DFT results

When KMn(CO3)F in P-6c2 is calculated with r²SCAN+U, the D_calc is 3.00 g/cm3 and the signed distance to the hull of all other phases (positive above) is -9 meV per atom.